At the optB88-vdW level, a Se(Cl) center in Rb2ZrClBr5 (space group I4mm) (1 of 4 replaced) shows a net μ_spin per cell of 1.001 μB and a maximum local spin moment of 0.425 μB. According to hybrid DFT (HSE06), the (010) facet of AgTl2CrCl6 (space group C2/m) (13.8-Å-thick slab) has a net magnetic moment μ of 0.30 μB/atom.